According to r2SCAN, Ti4Mn3Ru [P4/mmm] has a density of states at the Fermi level of 0.67 per eV per atom.
At the r2SCAN level, Mg3Zn3Ga8 [Immm] shows an optical absorption per unit volume of a small spherical particle in water between 400 and 700 nm of 6.4 μm²/μm³ and an optical absorption per unit volume of a small spherical particle in water between 700 and 1350 nm of 2.5 μm²/μm³.
At the r2SCAN level, hexagonal Al1 Au2 Mg1 [P63/mmc, No. 194] shows an Au 5d orbital occupancy per atom of 9.7, a gold 5d band centre (filled states only, Fermi level at zero) of -5.47 eV, an Al 3p orbital occupancy per atom of 2.7 and an aluminum 3p band centre (filled states only, Fermi level at zero) of -3.83 eV.
At the r2SCAN level, rhombohedral Cr1 Fe3 W2 [R-3m, No. 166] shows a Vzz(Fe) of -3.31 ×10²¹ V/m² and an asymmetry parameter of the electric field gradient at Fe of 0.05.
At the r2SCAN level, BaPtSi4 [C2/m] shows an imaginary part of the interband dielectric function at 3 eV of 16 and an imaginary part of the interband dielectric function at 5 eV of 9.1.
According to r2SCAN, cubic Au3 O12 Pd4 Y1 [Im-3, No. 204] has a bulk modulus of 207 GPa.
According to r2SCAN, monoclinic La3 Mg7 Pd4 [C2/m, No. 12] has an ε1 at 633 nm of -10 and a dielectric loss factor ε″ at 633 nm wavelength of 14.
According to r2SCAN+rVV10 shifted to the HSE06 gap, triclinic C24H26N2O14Zn2 [P-1, No. 2] has a refractive index at 589 nm in a direction 39° from the a axis of 1.57, a n (λ = 589 nm, E at 35° to c) of 1.87 and a refractive index at 589 nm for light polarized at 11° to b of 1.90.